Crystal	Space group	Case	Theory	Smallest aluminum–aluminum separation at maximum stress between atoms that were neighbours at zero strain [angstrom]	Longest Al–Al bond length at peak stress (bonds as defined in the unstrained crystal) [angstrom]	Smallest copper–aluminum separation at maximum stress between atoms that were neighbours at zero strain [angstrom]	Largest separation of initially neighbouring copper and aluminum atoms at the highest stress reached [angstrom]	Smallest copper–copper separation at maximum stress between atoms that were neighbours at zero strain [angstrom]	Longest Cu–Cu bond length at peak stress (bonds as defined in the unstrained crystal) [angstrom]
copper dialuminide (CuAl2)	I4/mcm	C16 structure, in tension along [100], other stresses relaxed	r2SCAN meta-GGA	2.8	3.28	2.59	2.64	2.38	2.38